First-principles data

Si(100)-(2×1):H,NH2 (one of each per dimer, NH2 at the same end of every dimer in a row), band of the C-C stretch of CH3 bonded to C (mixed with the rock of CH3 bonded to C; the higher in wavenumber of 2 such; one mode per cell) at the reacting site after the step N-H* + Hf(NEtMe)4 → N-Hf(NEtMe)3* + HNEtMe, in-plane cell area of 1.2 nm² by GGA-PBEsol (remark: not checked against measurements; the product may have lower forms) -> per-cell infrared absorption intensity for light polarized normal to the surface 1.7 km/mol
alpha-cristobalite SiO2 (101) surface carrying 4.9 × 10¹⁴ single silanols/cm², band of the torsion of OH bonded to B (mixed with the torsion of OH bonded to Si; the higher in wavenumber of 2 such; one mode per cell) at the reacting site before the step B-O-H* + Hf(NMe2)4 → B-O-Hf(NMe2)3* + HNMe2 (earlier: BCl3 binds at O-H and loses Cl as HCl, then H2O replaces the grafted group's Cl with OH, releasing HCl (twice)), in-plane cell area of 1.6 nm² by GGA-PBEsol (remark: not checked against measurements; rough, from few k-points) -> total in-plane IR intensity per cell (both components added) 42 km/mol
amorphous Si3N4 with 4.3 NH2 and 4.3 NH per nm², band of the Si-N stretch of NH bonded to Hf and Si (mixed with the bend of NH bonded to Hf and Si; one mode per cell) at the reacting site after the step N-H* + HfCl4 → N-HfCl3* + HCl, 1.2 nm² cell by GGA-PBEsol (remark: not checked against measurements; one small patch, and a learned potential made the glass; the product may have lower forms; rough, from few k-points) -> total in-plane IR intensity per cell (both components added) 160 km/mol